First-principles data

[optB88-vdW//rev-vdW-DF2] the reaction CH3CH(CH3)OH* → CH3C(CH3)OH* + H* on Rh(111) precovered with 9.9 F per nm², 1.01 nm² cell (remark: the same calculation in rev-vdW-DF2 missed its lab check on clean surfaces' barriers; the barrier may be too high, as the path starts above the reactants' lowest state; only an estimate, as no saddle converged): activation energy from the adsorbed reactant = 1.25 eV, transition-state energy relative to that on the clean surface, both referenced to the gas phase = -0.44 eV
[RPBE//rev-vdW-DF2] reaction Ru(dmpd)2* → Ru(CH3C(CH)CHC(CH2)CH3)(dmpd)* + H* on Ru(0001), dmpd: 2,4-dimethylpentadienyl (remark: the reactant is unbound in this method, so this means little): activation energy from the adsorbed reactant = 0.35 eV
[RPBE//rev-vdW-DF2] Ir(CH2CHCH2)3* → Ir(CH2CHCH2)2* + CH2CHCH2* on CH3C-precovered Ir(111) (3.7 CH3C/nm²), 1.61 nm² of surface per periodic cell (remark: the reactant is unbound in this method, so this means little): activation energy from the adsorbed reactant = 1.38 eV